DFT results

formula & symmetry & functional & net magnetization [Bohr magnetons per atom] \\
\hline
BiU$_2$N$_2$ & I4/mmm & r²SCAN+rVV10 & 0.61 \\
Cs$_2$Li$_2$SnO$_4$ & P$\bar{1}$ & r2SCAN & 0.00 \\
SrTaO2N & P212121 & r²SCANh & 0.00 \\
ThFeCo$_2$Ni$_2$ & Cmmm & r2SCAN & 0.00 \\
Rb$_2$KGaF$_6$ & R3 & r2SCAN & 0.00 \\
Pb$_2$CdF$_6$ & I4/mmm & PBE0 & 0.00 \\
Na$_2$HgIn & F$\bar{4}$3m & r2SCAN & 0.00 \\
YTi$_2$Ge & Cmcm & PBE & 0.05 \\